First-principles data

| compound | case | functional | remark | min(a_pc, b_pc, c_pc) [Å] | median of the three pseudocubic lattice parameters [Å] | longest pseudocubic lattice constant [Å] |
|---|---|---|---|---|---|---|
| La,Gd-codoped t-ZrO2 (P42/nmc) with 3.12% La and 3.12% Gd on the cation sublattice and 1.56% of O sites vacant for charge compensation | stress-free, Zr30LaGdO63 SQS supercell, one configuration | DFT-PBEsol | not checked against measurements | 5.097 | 5.101 | 5.187 |
| monoclinic (P21/c) HfO2 with Sc on 3.12% of the cation sites and Nb on 3.12% of the cation sites | stress-free, one quasi-random Hf30ScNbO64 cell | DFT-r2SCAN | not checked against measurements | 5.108 | 5.176 | 5.291 |
| tetragonal (P42/nmc) Hf0.5Zr0.5O2 with Sc on 6.25% of the cation sites, compensating vacancies on 1.56% of the O sites and uncompensated vacancies on 3.12% of the O sites | stress-free, one quasi-random Hf15Zr15Sc2O61 cell | DFT (LDA) | not checked against measurements | 5.014 | 5.016 | 5.081 |
| tetragonal (P42/nmc) HfO2 with Ti on 6.25% of the cation sites | clamped to the polar phase's (111) plane at +2% biaxial strain, in its own lowest orientation, one quasi-random Hf30Ti2O64 cell | DFT (LDA) | not checked against measurements; the tetragonal cell is distorted, and is tetragonal only on average | 5.016 | 5.027 | 5.132 |
| Al-doped monoclinic ZrO2 (P21/c) with 6.25% of cation sites doped, charge-compensating O vacancies on 1.56% of O sites and uncompensated O vacancies on a further 3.12% | stress-free, Zr30Al2O61 SQS supercell, one configuration | r²SCAN+rVV10 | not checked against measurements | 5.120 | 5.189 | 5.271 |
| monoclinic (P21/c) Hf0.5Zr0.5O2 with Mg on 3.12% of the cation sites and compensating vacancies on 1.56% of the O sites | clamped to the polar phase's (001) plane at +3% biaxial strain, in its own lowest orientation, one quasi-random Zr16Hf15MgO63 cell | DFT-r2SCAN | not checked against measurements | 5.110 | 5.201 | 5.416 |
| charge-compensated Gd-doped tetragonal ZrO2 (P42/nmc) with Gd on 6.25% of cation sites and vacancies on 1.56% of O sites | polar-phase (001) in-plane lattice, ε_∥ = -2%, this phase in its lowest-energy epitaxial orientation, single quasirandom Zr30Gd2O63 supercell | DFT-PBEsol | not checked against measurements | 4.975 | 5.133 | 5.157 |
| Si-doped tetragonal ZrO2 (P42/nmc) with 6.25% of the cation sites substituted | polar-phase (111) in-plane lattice, ε_∥ = -1%, this phase in its lowest-energy epitaxial orientation, single quasirandom Zr30Si2O64 supercell | DFT (LDA) | not checked against measurements | 5.008 | 5.012 | 5.160 |
| antipolar orthorhombic (Pbca) ZrO2 with Sr on 3.12% of the cation sites and compensating vacancies on 1.56% of the O sites | clamped to the polar phase's (111) plane at -1% biaxial strain, in its own lowest orientation, one quasi-random Zr31SrO63 cell | DFT-r2SCAN | not checked against measurements | 5.044 | 5.109 | 5.267 |
| antipolar orthorhombic (Pbca) ZrO2 co-doped with 12.5 cat.% Sc and 12.5 cat.% Nb | stress-free, Zr24Sc4Nb4O64 SQS supercell, one configuration | DFT-PBEsol | not checked against measurements | 4.988 | 5.047 | 5.219 |
| HfO2 with the monoclinic P21/c structure, Fe acceptors on 12.5% of the cation sublattice, O-site vacancies (3.12%) providing charge compensation | stress-free, Hf28Fe4O62 SQS supercell, one configuration | DFT-PBEsol | not checked against measurements | 5.091 | 5.142 | 5.275 |
| polar orthorhombic (Pca21) Hf0.5Zr0.5O2 with Sc on 6.25% of the cation sites and compensating vacancies on 1.56% of the O sites | clamped to the polar phase's (111) plane at 0% biaxial strain, in its own lowest orientation, one quasi-random Hf15Zr15Sc2O63 cell | DFT (LDA) | not checked against measurements | 5.001 | 5.026 | 5.184 |
| monoclinic Hf0.5Zr0.5O2, space group P21/c, with Si substituted on 6.25% of the cation sublattice | stress-free, Hf15Zr15Si2O64 SQS supercell, one configuration | r²SCAN+rVV10 | not checked against measurements | 5.111 | 5.124 | 5.347 |
| Lu-Ta co-doped Pbcn HfO2 (6.25 cat.% Lu, 6.25 cat.% Ta) | stress-free, Hf28Lu2Ta2O64 SQS supercell, one configuration | DFT-r2SCAN | not checked against measurements | 4.909 | 5.225 | 5.746 |
| La,Si-codoped t-Hf0.5Zr0.5O2 (P42/nmc) with 6.25% La and 3.12% Si on the cation sublattice and 1.56% of O sites vacant for charge compensation | stress-free, Zr15Hf14La2SiO63 SQS supercell, one configuration | DFT-HSE06 | not checked against measurements; the tetragonal cell is distorted, and is tetragonal only on average | 5.113 | 5.114 | 5.191 |
| charge-compensated Gd-doped tetragonal HfO2 (P42/nmc) with Gd on 6.25% of cation sites and vacancies on 1.56% of O sites | polar-phase (001) in-plane lattice, ε_∥ = +2%, this phase in its lowest-energy epitaxial orientation, single quasirandom Hf30Gd2O63 supercell | r²SCAN+rVV10 | not checked against measurements; the tetragonal cell is distorted, and is tetragonal only on average | 5.076 | 5.137 | 5.356 |
| tetragonal (P42/nmc) Hf0.5Zr0.5O2 co-doped with 9.38 at.% Ga and 9.38 at.% V (cation basis) | stress-free, Hf13Zr13Ga3V3O64 SQS supercell, one configuration | DFT-r2SCAN | not checked against measurements; the tetragonal cell is distorted, and is tetragonal only on average | 5.031 | 5.062 | 5.296 |
| polar orthorhombic (Pca21) ZrO2 with Ti on 6.25% of the cation sites | polar-phase (111) in-plane lattice, ε_∥ = -3%, this phase in its lowest-energy epitaxial orientation, single quasirandom Zr30Ti2O64 supercell | r²SCAN+rVV10 | not checked against measurements | 4.996 | 5.008 | 5.190 |
| tetragonal (P42/nmc) HfO2 co-doped with 3.12 at.% Gd and 3.12 at.% Nb (cation basis) | stress-free, Hf30GdNbO64 SQS supercell, one configuration | DFT (LDA) | not checked against measurements | 5.010 | 5.017 | 5.109 |
| HfO2 with the monoclinic P21/c structure, La acceptors on 6.25% of the cation sublattice, O-site vacancies (1.56%) providing charge compensation | polar-phase (001) in-plane lattice, ε_∥ = -1%, this phase in its lowest-energy epitaxial orientation, single quasirandom Hf30La2O63 supercell | DFT-r2SCAN | not checked against measurements | 5.006 | 5.228 | 5.336 |
| oxygen-deficient antipolar Pbca ZrO2 with cation fractions of 6.25% La and 6.25% Ga compensated by vacancies at 3.12% of the oxygen positions | stress-free, Zr28La2Ga2O62 SQS supercell, one configuration | DFT-PBEsol | not checked against measurements | 5.067 | 5.122 | 5.217 |
| Y-W co-doped m-ZrO2 (P21/c), 12.5 cat% Y and 6.25 cat% W | stress-free, Zr26Y4W2O64 SQS supercell, one configuration | DFT (LDA) | not checked against measurements | 5.106 | 5.200 | 5.239 |
| HfO2 with the monoclinic P21/c structure, Mg acceptors on 3.12% of the cation sublattice, O-site vacancies (1.56%) providing charge compensation | polar-phase (001) in-plane lattice, ε_∥ = +1%, this phase in its lowest-energy epitaxial orientation, single quasirandom Hf31MgO63 supercell | DFT (LDA) | not checked against measurements | 5.025 | 5.174 | 5.226 |
| Hf0.5Zr0.5O2 with the monoclinic P21/c structure, La acceptors on 18.8% of the cation sublattice, O-site vacancies (4.69%) providing charge compensation | stress-free, Hf13Zr13La6O61 SQS supercell, one configuration | DFT-r2SCAN | not checked against measurements | 5.253 | 5.278 | 5.408 |